First-principles data

At the LAK with a full core hole on r2SCAN geometries level, an O atom (neighbours In at 2.07 Å (which has 6 O), In at 2.10 Å (5 O), In at 2.18 Å (5 O)) in amorphous InGaZnO₄ quenched at 3 K/ps (defect-free quenched configuration #2, spectral broadening 1 eV, measured ZnO peak used as the energy calibration standard) (remark: not checked against measurements; a learned potential made the glass) shows a peak cross-section of the O K-edge absorption (1st of 2 peaks) of 1.07 Mb and a peak cross-section of the O K-edge absorption (2nd of 2 peaks) of 0.81 Mb.